Calculated properties

Formula & Space group & System & Method & Remark & Result \\
\hline
alpha-Al₂O₃ & - & pair made of substitutional N on the O site and substitutional Cl on the O site, charge +1, spin 1/2, about C1 symmetry, nucleus: Al with 5 O at 1.87 to 1.99 Å and 1 N at 1.93 Å, 1.93 Å from the atom with the most spin & r2SCAN on HSE06 geometries & the isotropic part lacks core polarization & ²⁷Al Fermi contact coupling A_iso -20.6 MHz; ²⁷Al anisotropic hyperfine constant b (A∥ = a + 2b) 1.06 MHz \\
amorphous GaZnO_x (Ga/Zn = 1/1) & - & Zn atom (with a share of the trapped electrons; neighbours O at 2.00, 2.03 and 2.03 Å; nearest metal Ga at 2.36 Å; 2.88 Å from the defect) at interstitial H (charge -1; as a hydroxyl; nearest metals Ga at 2.5 Å, Ga at 2.6 Å, Zn at 2.6 Å, Zn at 2.9 Å and Zn at 3.4 Å) & r²SCAN & such values missed their lab check; a learned potential made the glass; metals trap two of the electrons; includes a lasting rearrangement of the glass & ⁶⁷Zn quadrupolar coupling constant C_Q -16.2 MHz; EFG tensor asymmetry 0.23 \\
aqueous complexation [Al(C₃H₂O₄)₂(H₂O)₂]⁻ + C₃H₂O₄²⁻ = [Al(C₃H₂O₄)₃]³⁻ + 2 H₂O & - & ligand, in any protonation state: malonate & PBE0-D3(BJ)/SMD//B3LYP-D4 with 12 explicit outer waters & the same calculation in ωB97M-V/SMD missed its lab check; the method's mean absolute error on like measurements is 3.3 log units & log₁₀ K_bind (25 °C) -1.7 \\
bare wurtzite ZnO(10-10) & - & surface Zn atom (bonded to 3 O, and to Cl of the adsorbate; 0.1 Å below the adsorbate-free surface's top heavy atom) beside the adsorbed product of the step Si2Cl6 → SiCl3* + SiCl3* (SiCl3 = trichlorosilyl), coverage 0.75 per nm² & PBEsol ΔSCF on r2SCAN+rVV10 geometries & its lab check passed, but had no case like this; the product may have lower forms & XPS chemical shift of Zn 2p3/2 from the substrate component 0.28 eV \\
monolayer PbSnSeTe in the SnS structure (Sn, Te above, Pb, Se below) & - & after relaxation of an initially polar structure & LDA & not checked against measurements; it has no polar well & energy of the valence band top measured from the vacuum level above -4.299 eV; CB edge position vs. top vacuum level -3.793 eV \\
SiMe3(NMe2) adsorbed on hydroxylated MgO(111), with 13.1 bridging OH per nm² & - & coverage 1.09 per nm², intact & rev-vdW-DF2//r2SCAN+rVV10 & not checked against measurements & adsorbate binding energy Eb (more negative = stronger binding) -0.55 eV \\
C & Fd-3m, no. 227 & pair made of an interstitial H atom and substitutional Mg, charge +1, spin 1, about C3v symmetry, nucleus: H with 1 C at 1.01 Å and 1 Mg at 1.58 Å, part of the defect, 2.22 Å from the atom with the most spin & HSE06 & - & isotropic component of the ¹H hyperfine tensor 2.39 MHz; electron–nuclear dipolar coupling A_dip of ¹H (A∥ = A_iso + 2A_dip) -0.35 MHz; N↑ − N↓ in the atom's Voronoi cell 0.042 electrons; l = 0 projected spin population in the atom's PAW sphere 0.001 electrons; integrated p spin density inside the atomic PAW sphere -0.001 electrons \\
amorphous In-Ga-Zn-O (In:Ga:Zn = 1:2:1) & - & In atom (bonded to 4 O and 1 H; to 5 O without the defect; 2.26 Å from the defect) at an O vacancy holding one H (charge +1; as H on metal; the missing O was bonded to 2 In and 1 Ga; nearest metals Ga at 1.9 Å, In at 2.3 Å, In at 2.3 Å, Zn at 3.0 Å and In at 3.7 Å) & r²SCAN & not checked against measurements; a learned potential made the glass; without the cell's charged background, about 0.2 eV higher per unit of positive charge; with the core hole its sign may differ & initial-state In 1s core-level binding energy shift relative to the In average in the defect-free film 0.63 eV; initial-state In 1s core-level binding energy shift relative to the same atom in the defect-free structure 0.56 eV \\
Ni(CH2CHCH2)Cp adsorbed on Ni/Si-terminated NiSi(111) precovered with 1.9 (Cp) per nm² & - & 1.54 nm² cell & optB88-vdW//rev-vdW-DF2 & the same calculation in rev-vdW-DF2 missed its lab check on clean surfaces; the clean surface's cell may differ in width & adsorption energy penalty vs. the clean surface (positive = weaker binding) -0.12 eV \\
gaseous Hf(allyl)(NMe2)3 & - & name: (allyl)tris(dimethylamido)hafnium & binary-encounter-Bethe (BEB) theory on G0W0 levels//ωB97X-D3(BJ) & not checked against measurements & σ_max (total electron-impact ionization) 40.6 Å²; incident electron energy at maximum ionization cross section 71 eV \\
amorphous Si₂N₂O with 1.7 × 10¹⁴ NH₂/cm², 3.4 × 10¹⁴ OH/cm² and 3.4 × 10¹⁴ NH/cm² & - & etch step (*N)(*O)2SiF + HF(g) + NH3(g) → (*N)(*O)SiF2 + *OH + NH3(g) (HF breaking the Si-O back bond, with NH3 as the proton's relay), at the Si initially bonded to F (1.59 Å), O (1.62 Å), O (1.62 Å) and N (1.70 Å), breaking its 1.62 Å bond, 1.18 nm² cell & HSE06-D3(BJ)//r2SCAN+rVV10 & not checked against measurements; a proton is already shared or passed in the adsorbed state; one patch of a glass that a learned potential made; one site of one small amorphous model; the surface is metastable, as it has a lower form & coadsorption energy E_coads of both reactant molecules (negative = bound) -1.62 eV \\
anatase TiO₂ & I4₁/amd, no. 141 & substitutional Fe on the Ti site, total spin moment of 4 μB in the +2 charge state and 3 μB in the +1 charge state & HSE06 & the same atoms are lower as another defect; the spin is unsure; such values missed their lab check & E_rel (q = +2, from the q = +1 geometry) 0.97 eV; Huang–Rhys factor in charge state +2, starting from the geometry of charge state +1 22; accepting-mode phonon energy ħΩ for charge state +2, along the +2/+1 configuration coordinate 37 meV; E_rel (q = +1, from the q = +2 geometry) 1.21 eV; Huang–Rhys factor in charge state +1, starting from the geometry of charge state +2 24; accepting-mode phonon energy ħΩ for charge state +1, along the +2/+1 configuration coordinate 45 meV \\
N(ads) on bare Ag(111), atomic adsorption & - & adsorbate loading of 0.87 per nm² & vdW-DF2 & - & length of the shortest adsorbate-to-surface N-Ag bond 2.14 Å \\
reaction Ti(CH3)Cp2* → TiCp2* + CH3* on Si-terminated TiSi(210) (axes b < c < a) & - & - & rev-vdW-DF2 & this method puts whole depositions too far uphill; the surface itself rearranges & reaction energy E_rxn, non-interacting separate adsorbates -0.04 eV \\
Mg at the (21-31) twin boundary in hcp Ru & - & substituting for Ru 1.6 Å from the boundary plane, one solute atom per 0.93 nm² & r²SCAN & this method missed its lab check & ΔE_seg (bulk Ru substitutional reference, negative = exothermic segregation) -0.67 eV \\
chlorine-on-oxygen substitutional defect in InGaZnO₄ (amorphous, 270 K/ps cooling) & - & - & DD-PBE0 & a learned potential made the glass; not checked against measurements; some of its traps are shallow in r2SCAN, and may ionise in a larger cell & standard deviation of the (+1/-1) charge transition level over sites 0.19 eV \\
4H-SiC & P63mc & Mg on Si's site next to vanadium (V, which isn't a vacancy) on Si's site, 4H polytype, charge +1, spin 1, on the hexagonal site of Si and the quasi-cubic site of Si, about Cs symmetry, nucleus: Si with 4 C at 1.86 to 1.89 Å, 1.86 Å from the atom with the most spin, mean of 2 alike & DD-PBE0 on HSE06 geometries & the isotropic part lacks core polarization & Fermi-contact hyperfine coupling a for silicon-29 10.1 MHz; anisotropic ²⁹Si hyperfine constant b (A∥ = a + 2b) -0.67 MHz \\
SiO₂/Si(001) (model 3) & - & Si atom (bonded to 1 H at 1.48 Å and 3 Si at 2.32 to 2.33 Å; bonded to the added H; 2.0 Å into the Si from the interface) at a Si vacancy with added 2 H (charge 0; 3.4 Å into the Si from the interface) in a stack & r2SCAN ΔSCF on HSE06 geometries & atoms' shifts narrowly missed their lab check; one small model of the interface; the frozen core made Si's shifts 12% too large in test molecules & defect-induced shift in the Si 2p binding energy of the same atom 0.01 eV \\
O interstitial at SiO₂/polar GaN interfaces & - & 3.0 Å into the GaN from interface 1, the Ga face, (0001), of GaN against SiO2, bonded to 4 Ga at charge +2, bonded to 3 Ga + 1 N at charge 0 & HSE06 & one site in one model; includes a wider rearrangement of the stack; the defect moves or rebonds away from this site; this method missed its lab check & +2/+1 trap level above the GaN valence band edge 1.37 eV; trap depth below the GaN conduction band edge, +2/+1 transition 1.84 eV; thermodynamic charge-state transition energy (+2/+1) measured from the valence band top of amorphous SiO₂ 2.40 eV; (+2/+1) charge transition level below the CBM of amorphous SiO₂ 5.07 eV; +1/0 trap level above the GaN valence band edge 2.33 eV; trap depth below the GaN conduction band edge, +1/0 transition 0.88 eV \\
surface reaction CHCHCH_ads → C₂H₂_ads + CH_ads over Rh(100) & - & - & harmonic transition-state theory on optB88-vdW//rev-vdW-DF2 & the same calculation in rev-vdW-DF2 missed its lab check on barriers & log₁₀ of the forward rate constant kf (s⁻¹) at 200 °C 3.1; log₁₀ of the forward rate constant kf (s⁻¹) at 300 °C 4.9; log₁₀ of the forward rate constant kf (s⁻¹) at 400 °C 6.2; log10 of the reverse rate coefficient in s⁻¹ per surface site at 300 °C, for unit coverages of the reacting species -1.3 \\
dangling bond on a silicon atom with two Si and one O nearest neighbors, in the vicinity of the Al₂O₃/Si(001) interface & - & 0.6 Å into the Si from interface 2, the lower (001) face of Si against Al2O3, total charge 0, reaction: Si• + HCl → Si-Cl + H & r2SCAN+rVV10 & one path at one site in one model; the released atom ends up bonded, not free; an end point may not be fully relaxed; the path dips below its start; the path dips below its end; not checked against measurements & reaction energy (negative = exothermic) -1.18 eV \\
wurtzite BeO & P63mc & Au on Be's site & HSE06 & spin-orbit coupling matters here, and is left out; less sure for a partly filled d or f shell; the host's gap may be too narrow & (+2/+1) charge transition level above the VBM 0.80 eV; (+2/+1) charge transition level below the CBM 8.77 eV; (+1/0) charge transition level above the VBM 2.55 eV; (+1/0) charge transition level below the CBM 7.02 eV; (0/-1) charge transition level above the VBM 3.37 eV; (0/-1) charge transition level below the CBM 6.19 eV \\
interface-adjacent In vacancy in the Al₂O₃/In₀.₅Ga₀.₅As(001) heterostructure with a cation-terminated In₀.₅Ga₀.₅As surface & - & 6.4 Å into the In0.5Ga0.5As from interface 2, the lower cation-terminated (001) face of In0.5Ga0.5As against Al2O3, at a site bonded to 4 As, Fermi level at the VBM of In0.5Ga0.5As, against tetragonal In & HSE06 & one site in one model; a hybrid's energy for a metal is a doubtful reference; not checked against measurements & E_f (q = -1) 3.88 eV; E_f (q = -2) 4.24 eV; E_f (q = -3) 4.95 eV \\
amorphous GaZnO_x (Ga/Zn = 5/1) & - & O atom (bonded to 2 Ga and 1 Zn; 1.62 Å from the defect) at interstitial H (charge +1; as a hydroxyl; nearest metals Ga at 2.4 Å, Ga at 2.4 Å, Ga at 2.6 Å, Zn at 2.7 Å and Zn at 3.1 Å) & HSE06 on r2SCAN geometries & such values missed their lab check; a learned potential made the glass & C_Q(¹⁷O) 3.65 MHz \\